Computed values

r2SCAN meta-GGA predicts that the F_i–S_O pair in monoclinic HfO2 (P21/c) (charge state +1, at the O site coordinated by 3 Hf at 2.04–2.14 Å) has an atoms-in-molecules (AIM) charge of one oxygen atom 2.7 Å from the defect's center of -1.36 e, an atoms-in-molecules (AIM) charge of one oxygen atom 3.0 Å from the defect's center of -1.28 e, an atoms-in-molecules (AIM) charge of one oxygen atom 3.2 Å from the defect's center of -1.32 e, an atoms-in-molecules (AIM) charge of one oxygen atom 3.4 Å from the defect's center of -1.27 e, an atoms-in-molecules (AIM) charge of one hafnium atom 3.4 Å from the defect's center of 2.62 e and an atoms-in-molecules (AIM) charge of one oxygen atom 3.6 Å from the defect's center of -1.34 e.
r2SCAN on r2SCAN+rVV10 geometries gives a surface O atom (bonded to Si, and to Si of the adsorbate; 0.4 Å below the adsorbate-free surface's top heavy atom) beside the adsorbed product of the step O-H* + SiMe3(NEt2) → O-SiMe2(NEt2)* + CH4 on amorphous SiO2 with 4.1 OH groups/nm² (0.69 nm⁻² coverage) (remark: one small patch, and a learned potential made the glass; the surface is metastable, as it has a lower form; the product may have lower forms) a ground-state partial charge on O from Bader analysis of -1.63 e and a final-state Bader charge of O, including the core-hole charge of -0.91 e.
r2SCAN on r2SCAN+rVV10 geometries gives a surface O atom (bonded to H and 2 Al, and to Hf of the adsorbate; donating an H bond to O; level with the adsorbate-free surface's top heavy atom) beside the adsorbed product of the step O-Hf(NEtMe)3* + H2O → O-Hf(NEtMe)2(OH)* + HNEtMe (earlier: Hf(NEtMe)4 binds at O-H and loses NEtMe as HNEtMe) on hydroxylated α-Al2O3(0001) slab carrying 15.3 bridging OH groups per square nanometer of surface (0.73 nm⁻² coverage) (remark: the product may have lower forms) a ground-state partial charge on O from Bader analysis of -1.49 e and a final-state Bader charge of O, including the core-hole charge of -0.92 e.